Simulation summary

amorphous In-Zn-O with In:Zn = 1:3, O atom (neighbours Zn at 1.96 Å (which has 4 O), Zn at 2.00 Å (4 O), Zn at 2.01 Å (4 O), In at 2.37 Å (6 O)), defect-free, melt-quenched sample 6, broadened by 1 eV, energy scale aligned to the experimental peak of ZnO by r2SCAN with half a core hole (remark: such values missed their lab check; a learned potential made the glass) -> onset of the O K-edge absorption (where the cross-section reaches 0.25 Mb) 531.48 eV, centroid of the O K-edge absorption (over 528 to 548 eV) 538.67 eV, peak energy of the O K-edge absorption (1st of 3 peaks) 534.6 eV, peak energy of the O K-edge absorption (2nd of 3 peaks) 536.7 eV, peak energy of the O K-edge absorption (3rd of 3 peaks) 545.9 eV
reaction Ir(C2H4)2(acac)* → Ir(CH3C(O)CC(CH3)O)(C2H4)2* + H* on Ir(211) precovered with 7.7 O per nm², 1.82 nm² cell, acac: acetylacetonate by harmonic transition-state theory on RPBE//rev-vdW-DF2 (remark: may be too fast, as any rise to the separated fragments isn't counted; the reactant is unbound in this method, so this means little) -> log10 of the forward rate constant in s⁻¹ (200 °C) -12.3, log10 of the forward rate constant in s⁻¹ (300 °C) -8.1, log10 of the forward rate constant in s⁻¹ (400 °C) -5.1
gas-phase reaction SiCl₂(CH₃)(N(CH₃)₂) + HCl → SiCl₃N(CH₃)₂ + CH₄ by transition-state theory with Eckart tunneling on CCSD(T)//ωB97X-D3(BJ) (remark: the same calculation in ωB97M-V missed its lab check on rates) -> log10 of the rate constant in cm³ molecule⁻¹ s⁻¹ (100 °C, high-pressure limit) -42.5, log10 of the rate constant in cm³ molecule⁻¹ s⁻¹ (200 °C, high-pressure limit) -36.5, log10 of the rate constant in cm³ molecule⁻¹ s⁻¹ (300 °C, high-pressure limit) -32.5, log10 of the rate constant in cm³ molecule⁻¹ s⁻¹ (400 °C, high-pressure limit) -29.7
HfO₂ (Pca2₁) doped with Ti at 12.5% of the cation sublattice, polar-phase (111) in-plane lattice, ε∥ = -2%, this phase in its lowest-energy epitaxial orientation, single quasirandom Hf₂₈Ti₄O₆₄ supercell by DFT (LDA) (remark: not checked against measurements) -> shortest edge of the pseudocubic cell 4.901 Å, middle edge of the pseudocubic cell 4.934 Å, longest edge of the pseudocubic cell 5.110 Å
wurtzite ZnO, S substituting for O neighboring a vacant Zn site, charge +1, spin 1/2, about C1 symmetry, nucleus: Zn with 4 O at 1.94 to 1.98 Å, 3.57 Å from the atom with the most spin by DD-PBE0 on HSE06 geometries (remark: the sign means little, as η is near 1) -> quadrupole coupling eQVzz/h of ⁶⁷Zn -4.40 MHz
reaction Ru(dmpd)2* → Ru(dmpd)* + dmpd* on Ru(0001) precovered with 0.6 dmpd per nm², 1.59 nm² cell, dmpd: 2,4-dimethylpentadienyl by RPBE//rev-vdW-DF2 (remark: the path may rise further; only an estimate, as no saddle converged; the reactant is unbound in this method, so this means little) -> activation barrier from the adsorbed reactant 1.19 eV
TiSi₂ (titanium silicide) (Cmcm), S trapped at a vacancy of Si, minimum-energy site among the crystallographically distinct Si positions by DFT (r2SCAN) (remark: not checked against measurements; includes the vacancy's move to another kind of site) -> log10 of the vacancies per host atom needed to trap half of the S (100 °C) -64.2, log10 of the vacancies per host atom needed to trap half of the S (400 °C) -35.8, log10 of the vacancies per host atom needed to trap half of the S (800 °C) -22.6
hydrogenated amorphous silicon-carbon alloy (a-SiC:H) with 42 at.% H (model composition Si₄₀C₄₄H₆₀), reaction Si-C + H2S → Si-SH + H-C of one molecule with one Si-C bond, one typical bond, r(Si–C) = 1.86 Å, CN(attacked Si) = 1 H + 3 C, CN(leaving C) = 4 Si, θ at C = 95°, 104°, 109° relative to the bond by r2SCAN+rVV10 (remark: this method missed its lab check on reaction energies; the glass is a bond-switching model) -> reaction energy (from the free gas and the empty glass, negative if favourable) 1.45 eV
α-Al2O3 (R-3c), Si on Al's site next to Si on Al's site, charge +1, spin 1/2, about C1 symmetry, nucleus: O with 3 Al at 1.80 to 1.91 Å, 2.3 Å from the atom with the most spin by hybrid DFT (HSE06) (remark: this charge is never the stable one) -> net p spin on the atom (in its PAW sphere) 0.052 electrons
reaction Fe(CO)₄(N₂)(g) + e⁻ → Fe(CO)₄⁻(g) + N₂(g) by ωB97M-V//ωB97X-D3(BJ) (remark: not checked against measurements; the double hybrid and the other functionals disagree) -> thermochemical threshold energy at 0 K -1.56 eV
anatase TiO2 (I41/amd), N on O's site, net spin 1 μB at charge 0 and 0 μB at charge -1 by DD-r2SCAN (remark: one charge is never the lowest (negative U)) -> transition level above valence band (0/-1) 1.92 eV, transition level below conduction band (0/-1) 2.05 eV [experiment: TiO2 (phase not stated): defect level above the valence band 750 meV (for N, acceptor, N 2p states), defect level above the valence band 700 meV (for N, acceptor, N 2p states)]
H₂ adsorbate on a bare m-HfO₂(001) slab, associative (non-dissociative) adsorption at 0.95 nm⁻² by ωB97M-V//r2SCAN+rVV10 (remark: the surface is metastable, as it has a lower form) -> adsorption energy (negative if bound) -0.27 eV
gas-phase dissociation LaCp2(SiH3) → LaCp(SiH3) + Cp by PBE0-D3(BJ)//ωB97X-D3(BJ) (remark: not checked against measurements) -> bond dissociation energy at 0 K 4.31 eV
aqueous [Ca(C6H5O7)(OH)(H2O)3]²⁻, distorted capped trigonal prismatic, singlet, ligand bound by 1 alcohol OH and 2 carboxyl O, protonated at coordinated alcohol O; ligand, in any protonation state: citrate by ωB97M-V/SMD//B3LYP-D4 with no outer waters -> lowest Wiberg bond order from Ca to the ligand's carboxyl O 0.07, highest Wiberg bond order from Ca to the ligand's carboxyl O 0.08, Wiberg bond order from Ca to the ligand's alcohol OH 0.06, lowest Wiberg bond order from Ca to water 0.04, highest Wiberg bond order from Ca to water 0.06, Wiberg bond order from Ca to hydroxide 0.05
hafnon (HfSiO₄), Ti substituting for Hf neighboring a vacant O site, charge -2, spin 1, about Cs symmetry, nucleus: Hf with 7 O at 2.07 to 2.27 Å, 3.28 Å from the atom with the most spin by hybrid DFT (HSE06) (remark: hardly checked against measurements for such a metal; the isotropic part lacks core polarization) -> principal ¹⁷⁷Hf hyperfine value (smallest in size) 5.21 MHz, principal ¹⁷⁷Hf hyperfine value (middle in size) 6.42 MHz, principal ¹⁷⁷Hf hyperfine value (largest in size) 10.1 MHz
cubic La₂O₃, W at an interstitial site by DFT (r2SCAN) (remark: the spin is unsure; a lower state may be missing) -> unpaired electrons (charge +6) 0.0, unpaired electrons (charge +5) 1, unpaired electrons (charge +4) 2, unpaired electrons (charge +3) 3, unpaired electrons (charge +2) 2, unpaired electrons (charge +1) 1